## amorphous SiO2 with 4.1 OH groups/nm², surface O atom (bonded to Si, and to Si of the adsorbate; 0.3 Å below the adsorbate-free surface's top heavy atom; one of 2 alike) beside the adsorbed product of the step O-H* + O-SiH2I* → (O)2SiH2* + HI (earlier: SiH2I2 binds at O-H and loses I as HI), adsorbed at an areal density of 0.69/nm²
r²SCAN on r²SCAN+rVV10 geometries results
remark: one small patch, and a learned potential made the glass; the surface is metastable, as it has a lower form; the product may have lower forms
Bader charge of O (ground state): -1.62 e
Bader charge of O (with the core hole, counting its charge): -0.90 e
range of the initial-state O 1s shifts over the like atoms (highest less lowest): 0.16 eV